r2SCAN run on oxygen vacancy with incorporated nitrogen near the interface between amorphous HfO2 and the amorphous In3GaZn2O8 beneath it, 6.4 Å into the amorphous In3GaZn2O8 from interface 1 (remark: one site in one model; a metastable level in HSE06; the glass itself may hold the carrier; the defect moves or rebonds away from this site; includes a wider rearrangement of the stack; its depth differs with its charge; the same calculation in HSE06 missed its lab check) finished: thermodynamic transition level ε(+4/+3) relative to the valence band maximum of amorphous In3GaZn2O8 = 0.48 eV